Crystal  System  Functional  Remark  Net spin on all the Hf atoms [electrons]  Net spin on all the O atoms [electrons]  Net spin on all the Sr atoms [electrons]  Net spin on all the W atoms [electrons]
monoclinic HfO2  complex of tungsten replacing hafnium and strontium replacing hafnium, spin-1/2 center with charge +1 and roughly C1 symmetry  r²SCAN on HSE06 geometries  this charge is never the stable one  -0.03  1.01  0.02  0.00